MgCu2 (space group Fd-3m), r2SCAN structure by PBEsol + Boltzmann transport with a constant mean free path (remark: not checked against measurements) -> orbital magnetoresistance with the field perpendicular to the current (three-axis average, field × mean free path = 100 T nm) 3.1 %, orbital magnetoresistance with the field perpendicular to the current (three-axis average, field × mean free path = 1000 T nm) 52 %, longitudinal Lorentz-force magnetoresistance Δρ/ρ0 (three-axis mean, B × mean free path = 100 T nm) 1.3 %, longitudinal Lorentz-force magnetoresistance Δρ/ρ0 (three-axis mean, B × mean free path = 1000 T nm) 23 %
Lu2Ni2Al (space group Immm), r2SCAN structure, axes a < b < c by PBEsol + Boltzmann transport with a constant mean free path (remark: not checked against measurements) -> orbital magnetoresistance with the field perpendicular to the current (three-axis average, field × mean free path = 100 T nm) 1.8 %, orbital magnetoresistance with the field perpendicular to the current (three-axis average, field × mean free path = 1000 T nm) 43 %, longitudinal Lorentz-force magnetoresistance Δρ/ρ0 (three-axis mean, B × mean free path = 100 T nm) 0.99 %, longitudinal Lorentz-force magnetoresistance Δρ/ρ0 (three-axis mean, B × mean free path = 1000 T nm) 20 %
hexagonal LuRe2 (space group P6_3/mmc), r2SCAN-relaxed structure by r2SCAN + Boltzmann transport with a constant mean free path (remark: not checked against measurements) -> orbital magnetoresistance with the field perpendicular to the current (three-axis average, field × mean free path = 100 T nm) 1.9 %, orbital magnetoresistance with the field perpendicular to the current (three-axis average, field × mean free path = 1000 T nm) 47 %, longitudinal Lorentz-force magnetoresistance Δρ/ρ0 (three-axis mean, B × mean free path = 100 T nm) 0.75 %, longitudinal Lorentz-force magnetoresistance Δρ/ρ0 (three-axis mean, B × mean free path = 1000 T nm) 11 %
Zr2InN (space group P63/mmc), r2SCAN structure by r2SCAN with spin–orbit coupling + Boltzmann transport with a constant mean free path (remark: not checked against measurements) -> orbital magnetoresistance with the field perpendicular to the current (three-axis average, field × mean free path = 100 T nm) 2.2 %, orbital magnetoresistance with the field perpendicular to the current (three-axis average, field × mean free path = 1000 T nm) 53 %, longitudinal Lorentz-force magnetoresistance Δρ/ρ0 (three-axis mean, B × mean free path = 100 T nm) 0.49 %, longitudinal Lorentz-force magnetoresistance Δρ/ρ0 (three-axis mean, B × mean free path = 1000 T nm) 8.5 %